DFT results

| Formula | Symmetry | Case | Theory | Remark | Result |
|---|---|---|---|---|---|
| orthorhombic barium titanate | - | Sr replacing Ba (Sr_Ba), substituted fraction x = 1/8 | LDA | - | unit-cell parameter a 3.918 Å; unit-cell parameter b 5.570 Å; cell length c 5.579 Å; average bond length at the dopant site (12 nearest neighbors) 2.752 Å; relative change in volume per atom -0.800 % |
| TaGe2 | P6222 | (0001) surface, 9.0 Å film | PBEsol | - | near-Fermi-level density of states (DOS, window half-width ≈ 0.2 eV) 0.830 states/eV per atom |
| HfZrTi2Si8 | Cm | neutral Hf interstitial, 24-atom cell | vdW-DF-cx | doubtful: a label or description may not fit the structure that was computed | near-Fermi-level density of states (DOS, window half-width ≈ 0.4 eV) 0.443 states/eV per atom |
| NbMoAl10 | P312 | neutral vacant Al site (Va_Al) (site 3 of 5), 36-atom supercell | rev-vdW-DF2 | - | near-Fermi-level density of states (DOS, window half-width ≈ 0.4 eV) 0.320 states/eV per atom |